DFT results

[PBEsol] CuSrH3 (Pm-3m), constrained to the CuBaH3 lattice: mean distance to the nearest neighbour = 2.095 Å, mean distance from the Sr site to its 12 nearest neighbours = 2.736 Å
[PBEsol] PdPtSn2 (Pmn2_1), strained +3% in shear between [010] and [100]: mean distance to the nearest neighbour = 2.658 Å, shortest distance from Pd to its first shell of neighbours = 2.653 Å, longest distance from Pd to its first shell of neighbours = 3.159 Å
[PBEsol] La2Mn3Ir3Ge4 (P2/m), +1.5% biaxial strain parallel to (001), zero out-of-plane strain: mean distance to the nearest neighbour = 2.622 Å, shortest distance from Ge to its first shell of neighbours = 2.490 Å, longest distance from Ge to its first shell of neighbours = 2.550 Å
[PBEsol] FeNiO2 (C2/m), uniaxial [010] strain of +1%, laterally clamped: mean distance to the nearest neighbour = 2.061 Å, shortest distance from O to its first shell of neighbours = 2.051 Å, longest distance from O to its first shell of neighbours = 2.123 Å
[PBE] wurtzite CdS (P63mc), +6.75% shear strain between [11-20] and [0001]: mean distance to the nearest neighbour = 2.563 Å, shortest distance from Cd to its first shell of neighbours = 2.563 Å, longest distance from Cd to its first shell of neighbours = 2.577 Å
[rev-vdW-DF2] ordered MgSn0.5Ge0.5O2 (Cm), uniaxial [100] strain of -3%, laterally clamped: mean distance to the nearest neighbour = 2.064 Å, shortest distance from Ge to its first shell of neighbours = 1.924 Å, longest distance from Ge to its first shell of neighbours = 2.258 Å
[PBE] Ba2LaNbO6 (Fm-3m), constrained to the Ba2LuNbO6 lattice: mean distance to the nearest neighbour = 2.189 Å, mean distance from the La site to its 6 nearest neighbours = 2.265 Å
[PBEsol] ZrTiN2O (Cm), uniaxial [100] strain of +1.6%, laterally clamped: mean distance to the nearest neighbour = 2.042 Å, shortest distance from Zr to its first shell of neighbours = 2.092 Å, longest distance from Zr to its first shell of neighbours = 2.541 Å
[PBEsol] InGaAl2O6 (R3), +3% uniaxial strain along [11-20], other dimensions held: mean distance to the nearest neighbour = 1.927 Å, shortest distance from Al to its first shell of neighbours = 1.884 Å, longest distance from Al to its first shell of neighbours = 2.038 Å
[PBEsol] MnZrO3 (R-3), uniaxial [1-100] strain of +1.6%, laterally clamped: mean distance to the nearest neighbour = 2.060 Å, shortest distance from Zr to its first shell of neighbours = 2.043 Å, longest distance from Zr to its first shell of neighbours = 2.194 Å
[PBE] TiAu (Pm-3m), constrained to the TiPd lattice: mean distance to the nearest neighbour = 2.749 Å, mean distance from the Au site to its 8 nearest neighbours = 2.749 Å
[PBE] ordered WSe1.5Te0.5, two-dimensional (2D) nanosheet, -1% in-plane biaxial strain: mean distance to the nearest neighbour = 2.572 Å, height between the outermost atoms = 3.592 Å, shortest distance from Te to its first shell of neighbours = 2.720 Å, longest distance from Te to its first shell of neighbours = 2.721 Å